ferroelectric orthorhombic hafnia, N_O, 3-fold Hf-coordinated O site, mean distance 2.10 Å, total magnetic moment 0 μB for q = +1 and 1 μB for q = 0; r²SCAN (remark: a lower electronic state was found; such energies were too low in their lab check); photon energy of vertical emission on electron capture at charge +1, if radiative 0.08 eV; vertical optical ionization energy, hole to the valence band, initial charge state +1 4.85 eV
sapphire (aluminum oxide), C_Al–V_O complex, spin magnetic moments of 0 and 1 μB in charge states +3 and +2, respectively, metastable in charge state +3; HISS (remark: one charge is never the lowest (negative U); such values missed their lab check); photon energy of vertical emission on electron capture at charge +3, if radiative 3.03 eV; vertical absorption energy for exciting an electron from the defect at charge +2 to the conduction band 8.09 eV; vertical luminescence energy for valence-band hole capture, initial defect charge +2 1.36 eV; vertical optical ionization energy, hole to the valence band, initial charge state +3 6.42 eV